DFT results

a collision-limit estimate on ωB97M-V//PBE0-D3(BJ) gives the gas-phase reaction ZrF3 → ZrF2 + F (remark: not checked against measurements; a ground state's spin is unsure) a maximum possible log10 k∞ at 200 °C, k∞ in s⁻¹ of -57.2, a maximum possible log10 k∞ at 300 °C, k∞ in s⁻¹ of -44.3 and a maximum possible log10 k∞ at 400 °C, k∞ in s⁻¹ of -35.2.
optB88-vdW//r2SCAN+rVV10 gives Mo(CO)6 adsorbed on a full inhibitor layer of 1-hexyne (bound by BuCCH → C6H9* + ½ H2; 5.9 per nm²) on clean Mo(110) surface (A = 1.54 nm² per cell) (remark: not checked against measurements) an energy of molecular adsorption, with negative values meaning bound of -0.45 eV.
one-shot HSE06 on r2SCAN+rVV10 orbitals and geometries predicts that a vacuum-separated Hf0.5Zr0.5O2 (112) slab containing 8 cation planes and constructed from the tetragonal structure (space group P42/nmc) (3.6 x 3.6 x 5.2 Å reference cell for hkl, interleaved Hf and Zr planes, top and bottom surfaces each with 3 H2O adsorbed per 37 Å² cell) (remark: the same calculation in r2SCAN+rVV10 missed its lab check; it may have no barrier to the lower form; rough, as the bare film leaves this phase; only metastable) has a [E(slab + n H2O) − E(bare slab) − n E(H2O)]/n of -1.272 eV.
rev-vdW-DF2 predicts that the reaction SiF3I* → SiF3* + I* on Co/Si-terminated CoSi(100) has a Si–I distance in the transition state, breaking bond of 2.57 angstrom, a transition-state imaginary-mode wavenumber with immobile slab atoms, sign dropped of 79 cm-1, a net charge on the adsorbate at the saddle point (Bader partitioning) of -0.10 e and a zero-point energy correction to the forward activation energy of -0.02 eV.